[r2SCAN] interstitial-type B defect near the boundary of non-crystalline SiO₂ on non-crystalline InGaZnO₄, 0.6 Å inside a-SiO₂ from interface 2, O coordination number 3 (q = +3) and 3 (q = +1) (remark: one site in one model; a metastable level in HSE06; not converged with the cell's size; the same calculation in HSE06 missed its lab check): (+2/+1) charge transition level above the a-InGaZnO₄ VBM = 0.95 eV